| compound | symmetry | functional | formation energy [eV/atom] |
|---|---|---|---|
| orthorhombic RaAcTl$_2$ | Amm2 | r²SCAN | -0.4 |